Calculated properties

Within rev-vdW-DF2//r2SCAN+rVV10, the reaction [C2H3O2]* + HfCp2Me2 → Me* + [C2H3O2]Hf(C5H5)2Me* (HfCp2Me2 = bis(cyclopentadienyl)dimethylhafnium) at a full inhibitor layer of acetic acid (bound by AcOH → C2H3O2* + ½ H2; 6.7 per nm²) on bare Cu(111) (1.48 nm² cell) (remark: not checked against measurements) is found to have a TS energy relative to separated reactants of 1.61 eV and an Ea from the adsorbed state of 2.00 eV. The reaction HfCp2Cl2 → C10H9Cl2Hf* + H* (by C-H scission; HfCp2Cl2 = dichlorobis(cyclopentadienyl)hafnium) at a full inhibitor layer of aniline (bound by aniline → C6H6N* + ½ H2; 2.7 per nm²) on bare W(110) (1.48 nm² cell) was studied in r2SCAN+rVV10 (remark: not checked against measurements), where its TS energy relative to separated reactants equals 0.75 eV, its Ea from the adsorbed state equals 1.67 eV, its ΔETS, inhibited minus uninhibited surface, each at its best site equals 3.08 eV and its reaction energy from the separated reactants to the adsorbed products equals -0.33 eV.